Q: What does r²SCAN+U shifted to the HSE06 gap give for monoclinic La4Ti5Si4O22 (C2/m)?
A: The calculated onset above band gap is 0.10 eV, the onset of direct absorption at 10 per μm is 1.25 eV, the direct absorption at 589 nm is 5.4 per μm and the efficiency of an ideal solar cell 0.5 μm thick by direct absorption is 29.3 %.

Task: estimate the r²SCAN+rVV10 shifted to the HSE06 gap result for orthorhombic RbHgNpTe3 (Cmcm).
Answer: calculated onset above band gap 0.65 eV and onset of direct absorption at 10 per μm 2.06 eV